Simulation summary

r2SCAN+U gives Pt2VO6 (space group C2/m, #12) a μ_0M of 0.05 T and an energy of the lowest non-ferromagnetic order relative to the ferromagnetic state of -5 meV per magnetic atom.
HSEsol predicts that NaReO4 (space group I41/a) has an enthalpy of formation of -1.8 eV/atom. Experimentally, it has a formation enthalpy of -249.4 kcal/mol (298 K).
TASK predicts that Rb2Sn2O3 (space group P4_2/nnm, #134) has an excess of the minimum direct energy gap over E_g (DFT, TASK functional) of 0.00 eV.
vdW-DF-cx gives Cu2PaTe3 (space group Cmcm, #63) (remark: the magnetic order is undecided) a net magnetic moment μ of 0.2 μB per atom.
ensemble Monte Carlo (on r2SCAN's valleys corrected by HSE06, with an input set by hand) gives CuHgZnAlTe4 (space group I-4, #82) (bands: hse06, direction: fastest, kelvin: 300, field: 100, length: 50, height: 0.6) (remark: with an input chosen by hand) a peak electron drift velocity of 1.42 10⁷ cm/s, an applied field needed to bring electrons to 90% of their highest drift velocity of 8.1 kV/cm, a field strength at which the electron drift velocity v_d peaks of 11 kV/cm, an electron drift velocity reduction from E_peak to 2E_peak of 33 %, an electron drift velocity at 100 kV/cm of 0.52 10⁷ cm/s and an average carrier energy for electrons under a 100 kV/cm applied field of 0.731 eV.
r2SCAN+rVV10 predicts that RbK2Bi3S6 (space group P-3m1, #164) has a position of the strongest infrared absorption line of 140 1/cm, an IR intensity of the strongest mode of 3509 km/mol per formula unit, a volume-normalized sum of all IR mode intensities of 19.79 km/mol per Å³, a strongest IR peak intensity normalized to the sum of all IR intensities of 54 % and a highest Γ-point phonon frequency without LO–TO splitting of 273 1/cm.
r2SCAN predicts that ScMgB4 (space group Pmma) (spin-orbit: if heavy) has a phonon-limited resistivity at room temperature along the most conductive direction (r2SCAN, with any spin-orbit correction) of 6.92 μΩ cm, a r2SCAN electrical resistivity anisotropy ratio (max/min, including any SOC correction) of 2.92, a ρ_ph(77 K) from Ziman's formula (r2SCAN, with any SOC correction) of 0.28 μΩ cm, a phonon-limited TCR at room temperature of 0.597 % per K, a Drude relaxation time at room temperature (r2SCAN, with any spin-orbit correction) of 26.4 fs and a r2SCAN plasma energy including any spin-orbit correction of 4.02 eV.
r2SCAN gives Ba4PbBi2 (space group I-42d, #122) an enthalpy of formation of -1.0 eV/atom.